First-principles data

[r2SCAN+D3(BJ)] W2Mo3S6Se4 [Cm], neutral W vacancy (next to 3 S and 3 Se), 30-atom cell, from the pure elements: energy of formation = 6.00 eV
[DFT-PBEsol] monoclinic Y2Sc4InN7 [C2/m], neutral vacant Sc site (site 1 of 2), 42-atom cell, chemical potentials of the pure elements (remark: doubtful): energy of formation = 9.51 eV
[DFT-PBEsol] tetragonal Y2Pd2Ga [P4/mbm], neutral vacant Pd site, 30-atom cell, chemical potentials of the pure elements: energy of formation = 1.39 eV
[DFT-PBEsol] La2Au7Al3 [P2/m], neutral B interstitial, 24-atom cell, from the pure elements: energy of formation = 1.64 eV
[DFT-r2SCAN] tetragonal Nb14MoIn [P4/mmm], neutral vacant Nb site (site 5 of 5), 32-atom cell, chemical potentials of the pure elements: energy of formation = 2.83 eV
[DFT-r2SCAN] Mo12PtGe3 [Pmmm], neutral Mo vacancy (site 3 of 5), 32-atom cell, from the pure elements: energy of formation = 2.62 eV
[DFT-HSE06] CaPS3, neutral S-on-P antisite in a sheet, 40-atom cell, from the pure elements (remark: doubtful: it includes the strain energy of another functional's geometry): energy of formation = 3.50 eV
[BLYP] trigonal KNaTeBr6 [P312], neutral native Br interstitial, 27-atom cell, chemical potentials of the pure elements (remark: doubtful: it includes the strain energy of another functional's geometry): energy of formation = 1.05 eV